Within rev-vdW-DF2, RuO3 adsorbed on Al/Ru-terminated RuAl(110) (remark: this method missed its lab check; some starts fell apart, so it may be short-lived) is found to have a ΔE_ads (negative for stable adsorption) of -5.36 eV and a formation energy relative to Ru(s), H₂O(g) and H₂(g) of 0.69 eV.
I(ads) on Al₃Ta(110) (Al termination, C precoverage 9.3 nm⁻²) (1.4 nm² cell) was studied in r2SCAN+rVV10//rev-vdW-DF2 (remark: the same calculation in rev-vdW-DF2 missed its lab check on clean surfaces; the surface itself rearranges; the layer has a lower arrangement that the search missed; the search may have missed a lower arrangement of the layer; may include a further rebuilding of the surface), where its ΔE_ads (negative for stable adsorption) equals -3.91 eV.
Within ωB97M-V//r2SCAN+rVV10, Sn(NMe2)4 adsorbed on bare β-Si3N4(0001) (coverage 0.67 per nm², intact) (remark: not checked against measurements; the surface is metastable, as it has a lower form) is found to have a binding energy to the surface (negative if bound) of -5.86 eV.
the CF₂O adsorbate on Ir(100) was studied in rev-vdW-DF2 (remark: this method missed its lab check), where its ΔE_ads (negative for stable adsorption) equals -0.66 eV and its formation energy w.r.t. H₂O(g) + CH₄(g) + HF(g) + H₂(g) equals 2.11 eV.
SiH3OCH(CH3)2 adsorbed on Si/Ti-terminated C54-TiSi2(131) (axes a < b < c) was studied in optB88-vdW//rev-vdW-DF2 (remark: the same calculation in rev-vdW-DF2 missed its lab check; some starts fell apart, so it may be short-lived), where its ΔE_ads (negative for stable adsorption) equals -1.89 eV and its formation energy w.r.t. CH₄(g) + H₂O(g) + SiH₄(g) + H₂(g) equals -0.52 eV.
CO adsorbed on AlN(10-10), with one OH on each top Al and one H on each top N (coverage 1.08 per nm², intact) was studied in r2SCAN+rVV10 (remark: not checked against measurements; the surface is metastable, as it has a lower form), where its binding energy to the surface (negative if bound) equals -0.20 eV.
adsorbed Cl atom on PtSi(011) (setting b < a < c) with Si termination and a precoverage of 3.8 CH₂CHCH₂ per nm² (1.58 nm² cell) was studied in rev-vdW-DF2 (remark: this method missed its lab check on clean surfaces), where its ΔE_ads (negative for stable adsorption) equals -3.59 eV and its coverage-induced change in adsorption energy from the clean surface (positive if weaker) equals 0.23 eV.
N₂H₄ adsorbed on Rh(111) precovered with 2.5 Me-amd per nm² (1.57 nm² cell, Me-amd: N,N'-dimethylacetamidinate) was studied in r2SCAN+rVV10//rev-vdW-DF2 (remark: the same calculation in rev-vdW-DF2 missed its lab check on clean surfaces; the slab's lower magnetic state isn't used), where its ΔE_ads (negative for stable adsorption) equals -1.48 eV.